Calculated properties

crystal	case	theory	remark	result
Cu at the Σ9 (114)[1-10] symmetric tilt grain boundary in fcc Ir	substituting for Ir 1.6 Å from the boundary plane, one solute atom per 1.25 nm²	r²SCAN	this method missed its lab check	segregation energy from a substitutional site in bulk Ir (negative if bound) -0.30 eV
Mo at the coincidence interface of Ir(111) with Ti-terminated TiN(111)	one solute atom per 1.02 nm², matched at 16:13 surface cells, rotated by 13.9°, TiN strained by 0.8% and 0.8%	GGA-PBEsol	not checked against measurements; an idealized interface, with no sites tried inside the TiN	segregation energy from a substitutional site in bulk Ir (negative if bound) (most stable site) 0.16 eV